Crystal, Case, Theory, Remark, (0/-1) charge transition level above the a-Si₃N₄ VBM [eV], (-1/-2) charge transition level above the a-Si₃N₄ VBM [eV]
a Si dangling bond (backed by two N and one O) with As in place of the Si near the interface of SiO2 on Si3N4, 0.7 Å into the amorphous Si3N4 from interface 2, HISS, one site in one model; the same calculation in HSE06 missed its lab check, 3.06, 4.22